{"formula": "polar orthorhombic (Pca21) Hf₀.₅Zr₀.₅O₂", "case": "(111) film, +1% biaxial strain, Hf₁₆Zr₁₆O₆₄ SQS cell, homogeneous polarization switching with polar and spacer layers interchanged", "xc": "HSE06 on r2SCAN+rVV10 geometries", "remark": "another path to the same state is lower", "calculated Eg (at the transition state) [eV]": 6.23}
{"formula": "amorphous InZnO_x (In/Zn = 1/1)", "case": "In atom (bonded to 6 O; 3.91 Å from the defect) at an O vacancy (charge 0; the missing O was bonded to 2 In and 1 Zn; nearest metals In at 1.7 Å, Zn at 1.7 Å, In at 1.8 Å, Zn at 3.4 Å and Zn at 3.5 Å)", "xc": "HSE06 on r2SCAN geometries", "remark": "such values missed their lab check, which had only other elements; a learned potential made the glass", "¹¹⁵In quadrupole coupling C_Q (eQV_zz/h) [MHz]": -167}
{"formula": "Ru(0001) with 1.0 Cl/nm² on the terrace", "case": "etch step *RuOCl2 + *Cl → RuOCl3(g) (the Ru is an adatom, and takes Cl from the terrace), cell area 1.01 nm²", "xc": "RPBE//r2SCAN+rVV10", "remark": "not checked against measurements", "E(adsorbed product, lowest form found) − E(reactant state) [eV]": 0.42}
{"formula": "gaseous OsH4", "case": "name: osmium tetrahydride", "xc": "binary-encounter-Bethe (BEB) theory on Hartree-Fock orbitals with an ωB97M-V threshold", "remark": "not checked against measurements; Hartree-Fock's electronic state may differ from DFT's", "total electron ionization cross section at 70 eV [Å²]": 8.18, "total electron ionization cross section at 100 eV [Å²]": 7.82, "total electron ionization cross section at 200 eV [Å²]": 6.12, "total electron ionization cross section at 500 eV [Å²]": 3.57, "total electron ionization cross section at 1000 eV [Å²]": 2.16}
{"formula": "reaction Ta((CH3)3CN)(N(CH3)2)3(g) + 2 SiHCl3(g) → TaSi2(s) + CH3C(CH2)CH3(g) + 2 CH3NCH2(g) + 2 HCN(g) + 3/2 H2(g) + 6 HCl(g)", "xc": "ωB97M-V with measured sublimation enthalpies and rev-vdW-DF2's formation energy of the solid", "remark": "this method missed its lab check", "enthalpy of reaction at 298 K [eV]": 9.95}
{"formula": "the reaction SiH2CH2CHCH2* → SiHCH2CHCH2* + H* on Si-terminated CoSi2(111)", "xc": "harmonic transition-state theory on optB88-vdW//rev-vdW-DF2", "remark": "the same calculation in rev-vdW-DF2 missed its lab check on barriers", "log10 of the forward rate constant in s⁻¹ at 200 °C": 10.4, "log10 of the forward rate constant in s⁻¹ at 300 °C": 10.9, "log10 of the forward rate constant in s⁻¹ at 400 °C": 11.2, "log10 of the reverse rate coefficient in s⁻¹ per surface site at 300 °C, for unit coverages of the reacting species": 8.8}
{"formula": "clean TiN(100)", "case": "reaction Mo(PhEt)2 → C16H19Mo* + H* (by C-H scission, on the surface's metal atoms; Mo(PhEt)2 = bis(ethylbenzene)molybdenum) at a full inhibitor layer of pyridine (bound by pyridine → C5H4N* + ½ H2; 4.5 per nm²), less one molecule per cell,, supercell area of 1.78 nm²", "xc": "rev-vdW-DF2//r2SCAN+rVV10", "remark": "not checked against measurements; an unconfirmed saddle", "reaction barrier from the adsorbed state [eV]": 2.14}
{"formula": "SiGe:P (F-43m, N_P = 3.7×10²⁰ cm⁻³, 1.56% of Si sites)", "case": "ordered alloy, periodically repeated neutral dopants, lattice constants fixed at the undoped r2SCAN values, no SOC", "xc": "TASK on r2SCAN geometries", "remark": "the same calculation in HSE06 missed its lab check", "calculated energy gap change due to doping, between the band edges of host character [eV]": -0.022}
{"formula": "polar orthorhombic (Pca21) ZrO2 with Sr on 3.12% of the cation sites and compensating vacancies on 1.56% of the O sites", "case": "(001) film at -2% biaxial strain, one quasi-random Zr31SrO63 cell, single domain, axis 1 the long one and 3 along the polarization as counted from fluorite", "xc": "DFT-LDA", "remark": "not checked against measurements", "elastic stiffness constant C44 [GPa]": 86, "elastic stiffness constant C55 [GPa]": 93, "elastic stiffness constant C66 [GPa]": 130}
{"formula": "Mo(C₂H₄)Br₃ adsorbate on Mo(110)", "xc": "RPBE//rev-vdW-DF2", "remark": "the same calculation in rev-vdW-DF2 missed its lab check; some starts fell apart, so it may be short-lived", "formation energy w.r.t. Mo(s) + HBr(g) + CH₄(g) + H₂(g) [eV]": -2.02}
{"formula": "B₂Pd₅", "sg": "C2/c, #15", "case": "crystal structure from r²SCAN, cell edges b, c, a in order of increasing length", "xc": "r2SCAN+SOC + Boltzmann transport with a constant mean free path", "remark": "not checked against measurements", "transverse orbital magnetoresistance ratio averaged over three axes for field times mean free path of 100 T nm [%]": 2.4, "transverse orbital magnetoresistance ratio averaged over three axes for field times mean free path of 1000 T nm [%]": 57, "orbital magnetoresistance with field parallel to current (average of three axes, B times mean free path = 100 T nm) [%]": 1.1, "orbital magnetoresistance with field parallel to current (average of three axes, B times mean free path = 1000 T nm) [%]": 24}
{"formula": "hydrogen interstitial (H_i) in amorphous In-Zn oxide with In:Zn = 1:3", "case": "structure 7, 153 atoms per cell", "xc": "HSE06 + transition-state theory with r2SCAN prefactors", "remark": "a learned potential made the glass; the activation energy is too high, to judge by measurements", "lg(D / cm² s⁻¹) at 100 °C for q = +1": -18.1, "lg(D / cm² s⁻¹) at 200 °C for q = +1": -14.3, "lg(D / cm² s⁻¹) at 300 °C for q = +1": -11.9, "lg(D / cm² s⁻¹) at 400 °C for q = +1": -10.2}
{"formula": "alpha-quartz SiO2", "sg": "P3221", "case": "Al on Si's site next to interstitial H, charge +1, spin 1/2, about C1 symmetry, nucleus: O with 2 Si at 1.59 to 1.63 Å, 2.62 Å from the atom with the most spin", "xc": "DD-PBE0 on HSE06 geometries", "remark": "HSE06, which gave the structure, may spread the hole too far", "a_iso(¹⁷O) [MHz]": -1.10, "b(¹⁷O) in A∥ = a + 2b [MHz]": -3.79, "eQV_zz/h at the ¹⁷O nucleus [MHz]": -5.30, "N↑ − N↓ in the atom's Voronoi cell [electrons]": 0.018}
{"formula": "Ta(NMe2)5 adsorbed on amorphous Al2O3 with 7.2 F per nm²", "case": "adsorbed as the whole molecule, 0.45 per square nanometre", "xc": "RPBE-D3//r2SCAN+rVV10", "remark": "not checked against measurements; partly dissociated, with a bond stretched by over 18%; one small patch, and a learned potential made the glass; the surface is metastable, as it has a lower form; a bond of the surface opens", "E_slab+ads − E_slab − E_ads,free [eV]": -1.65}
{"formula": "non-crystalline Si₃N₄ with 4.3 surface NH₂ and 4.3 surface NH per square nanometer", "case": "reaction N-H* + MoO2Cl2 → N-MoO2Cl* + HCl at a full inhibitor layer of methanesulfonic acid (bound by MeSO3H + NH2* → CH3SO3* + NH3; 3.4 per nm²), supercell area 1.16 nm², p_gas = 10 Pa", "xc": "transition-state theory on ωB97M-V//r2SCAN+rVV10", "remark": "not checked against measurements; its edge-sharing tetrahedra may be unusually reactive; one patch of a glass that a learned potential made; the slab has a lower form; with estimated vibrations", "log10 of the net rate per site in s⁻¹ at 250 °C, ignoring competing reactions": -9.4, "log10 of the net rate per site in s⁻¹ at 400 °C, ignoring competing reactions": -7.5, "log10 of the net rate per site in s⁻¹ at 550 °C, ignoring competing reactions": -6.2}
{"formula": "the aqueous cleavage of the Si-F bond of Si(OH)2F-F by OH⁻", "case": "3 further explicit waters, etchant at 1 mol/L, associative path", "xc": "DLPNO-CCSD(T)/CBS//B3LYP-D4 plus ωB97M-V/SMD solvation", "remark": "this method missed its lab check", "Gibbs free energy barrier at 25 °C (largest rise from the reactants or any preceding minimum) [kJ mol⁻¹]": 58.5, "base-10 logarithm of the per-bond Eyring rate in s⁻¹ at 25 °C and an etchant concentration of 1 mol L⁻¹": 2.5}
{"formula": "isolated slab with 8 metal-atom layers built from bulk P42/nmc ZrO₂ in the (100) orientation", "case": "-1.5% biaxially strained bare slab, indexed to a 3.6 × 3.6 × 5.2 Å cell", "xc": "r2SCAN+rVV10", "remark": "not checked against measurements", "E_bulk(parent crystal, same strain) − E_bulk(monoclinic P21/c, unstrained) [meV per cation]": 75.8}
{"formula": "amorphous In-Ga-Zn oxide (In:Ga:Zn = 1:1:4)", "case": "O atom (bonded to 1 Ga and 2 Zn; 3.65 Å from the defect) at an O vacancy (charge +2; the missing O was bonded to 1 In and 3 Zn; nearest metals In at 1.6 Å, Zn at 2.5 Å, Zn at 2.5 Å, Zn at 2.7 Å and Ga at 3.0 Å)", "xc": "LAK on r2SCAN geometries", "remark": "such values missed their lab check; a learned potential made the glass", "NQCC C_Q for ¹⁷O [MHz]": -4.31}
{"formula": "bare, distorted (100) surface of cubic TaN", "case": "C atom (in CF2; bonded to 2 F, and to Ta of the surface) of reacted CF4 (split into CF2 (on Ta) and 2 × F (on Ta)), adsorbed at a surface density of 0.65 × 10¹⁴ per cm²", "xc": "r2SCAN on r2SCAN+rVV10 geometries", "remark": "the thin slab distorts; the surface is metastable, as it has a lower form; other products may be lower", "ground-state q_Bader(C) [e]": 0.95, "net Bader charge of the core-ionized carbon atom, core-hole charge included [e]": 0.28, "Bader electron gain ΔN of the adsorbate in response to core ionization (overestimates the transferred charge)": 1.13}
{"formula": "clean Si0.75Ge0.25(001)-2×1", "case": "band of the Si-H stretch of SiH2 bonded to two Si (2 modes per cell) at the reacting site after the step Si2H6(g) → Si2H5* + H* (at the two atoms of one dimer (bare Si and bare Si)), 2.4 nm² cell", "xc": "r2SCAN+rVV10", "remark": "the product may have lower forms", "intensity-weighted band center in the harmonic approximation [cm-1]": 2182, "fundamental frequency in the Morse oscillator model [cm-1]": 2104, "ω_harm (D in place of H) [cm-1]": 1567}
{"formula": "a-InGaZnO (In:Ga:Zn = 10:1:1)", "case": "In atom (bonded to 5 O; 3.09 Å from the defect) at interstitial H (charge -1; as a hydroxyl; nearest metals In at 2.6 Å, Ga at 2.7 Å, In at 2.7 Å, In at 3.1 Å and Zn at 3.2 Å)", "xc": "DFT (r2SCAN)", "remark": "not checked against measurements; a learned potential made the glass; metals trap two of the electrons, and in HSE06 such forms are almost never as stable as charge +1; includes a lasting rearrangement of the glass; without the cell's charged background, about 0.2 eV higher per unit of positive charge; with the core hole its sign may differ", "initial-state indium 1s core-electron binding energy minus its mean value in the film without defects [eV]": -0.25, "initial-state In 1s core-level binding energy shift relative to the same atom in the defect-free structure [eV]": -0.03}
{"formula": "MgO", "case": "Be on the Mg site (Be_Mg), charge state 0, optimized geometry with off-center Be, 1E20 defects/cc", "xc": "PBEsol (partly with r2SCAN force constants) + T-matrix and Boltzmann transport", "remark": "the same calculation in r2SCAN missed its lab check", "average inverse phonon lifetime due to defects at 2 THz [ns⁻¹]": 0.72, "average inverse phonon lifetime due to defects at 3 THz [ns⁻¹]": 3.9, "average inverse phonon lifetime due to defects at 4 THz [ns⁻¹]": 14, "average inverse phonon lifetime due to defects at 6 THz [ns⁻¹]": 120, "average inverse phonon lifetime due to defects at 8 THz [ns⁻¹]": 90, "average inverse phonon lifetime due to defects at 12 THz [ns⁻¹]": 120}
{"formula": "S-segregated Ir(111)/Ti(0001) coincidence interface", "case": "one solute per 1.02 nm² of interface, lattice-matched at 16:13 surface cells with a 13.9° twist, mismatch strain of 2.7% and 2.7% taken up by Ti", "xc": "RPBE", "remark": "the same calculation in r2SCAN missed its lab check; an idealized interface, with no sites tried inside the Ti; the interface's composition is only metastable; a lower structure may exist; a lower, rearranged form isn't counted; the conductor would break within itself first", "Rice-Wang change in cleavage work per impurity atom (negative when embrittling), impurity left on the Ir side of the cleaved interface [eV]": -3.28}
{"formula": "the gas-phase dissociative ionization e⁻ + ReF4 → ReF3 + F⁺ + 2 e⁻", "xc": "PBE0-D3(BJ)//ωB97X-D3(BJ)", "remark": "not checked against measurements", "reaction threshold energy from thermochemistry at 0 K [eV]": 22.10}
{"formula": "Al₂LiPd", "sg": "Fm3̄m, #225", "case": "DFT-r2SCAN optimised crystal structure", "xc": "hybrid DFT (HSE06)", "⟨vF⟩ [×10⁵ m/s]": 12.9}
{"formula": "amorphous HfO₂ with 6.7×10¹⁴ OH/cm²", "case": "(1,3-cyclohexadiene)(p-cymene)ruthenium adsorbed, supercell area 1.19 nm², p_gas = 10 Pa", "xc": "transition-state theory on rev-vdW-DF2//r2SCAN+rVV10", "remark": "not checked against measurements; one patch of a glass that a learned potential made", "log10 of the equilibrium site occupancy (fraction of sites) by the intact molecule at 250 °C, neglecting reactions": -4.3}
{"formula": "gas-phase dissociative electron attachment e⁻ + GaMe(OMe)2 → Ga(OMe)2⁻ + CH3", "xc": "r2SCAN-D4//ωB97X-D3(BJ)", "remark": "not checked against measurements", "reaction threshold energy from thermochemistry at 0 K [eV]": 0.87}
{"formula": "gas-phase dissociative ionization e⁻ + WOCl4(NCMe) → WOCl4⁺ + MeCN + 2 e⁻", "case": "NCMe: acetonitrile", "xc": "PBE0-D3(BJ)//ωB97X-D3(BJ)", "remark": "not checked against measurements", "reaction threshold energy from thermochemistry at 0 K [eV]": 10.93}
{"formula": "Al(N(CH3)2)2F adsorbed on Al-terminated RuAl(100)", "xc": "RPBE//rev-vdW-DF2", "remark": "the same calculation in rev-vdW-DF2 missed its lab check", "chemisorption or physisorption energy (negative if bound) [eV]": -1.93, "ΔE_form, energy zero set by solid Al and CH₄, NH₃, HF and H₂ gases [eV]": 1.05}
{"formula": "a-InGaZnO (In:Ga:Zn = 1:3:2)", "case": "O atom (bonded to 1 In, 1 Ga and 1 Zn; 2.94 Å from the defect) at an O vacancy holding one H (charge -1; as H on metal; the missing O was bonded to 3 Ga; nearest metals Ga at 1.4 Å, In at 2.1 Å, Zn at 2.4 Å, Ga at 3.3 Å and Ga at 3.4 Å)", "xc": "DFT (r2SCAN)", "remark": "such values missed their lab check; a learned potential made the glass; metals trap two of the electrons, and in HSE06 such forms are almost never as stable as charge +1", "NQCC C_Q for ¹⁷O [MHz]": 5.12, "quadrupolar asymmetry": 0.28}
{"formula": "the reaction SiH2N(CH3)2* → N(CH3)2* + SiH2* on Si-terminated NiSi2(111)", "xc": "optB88-vdW//rev-vdW-DF2", "remark": "not checked against measurements", "reaction energy E_rxn, non-interacting separate adsorbates [eV]": 0.05}
{"formula": "gaseous GaC2H8N in the saturated vapor over solid Ga3(NMe2)3H6", "case": "molecular crystal, SG P21/c, 4 f.u./primitive cell", "xc": "PBE0-D4//rev-vdW-DF2", "remark": "the same calculation in rev-vdW-DF2 missed its lab check on differences between like compounds; melting and decomposition are ignored; this method overstates metal-organics' vapor pressures, on average over tenfold", "vapor mole fraction yi at P_sat = 1 Torr": 2.3e-05}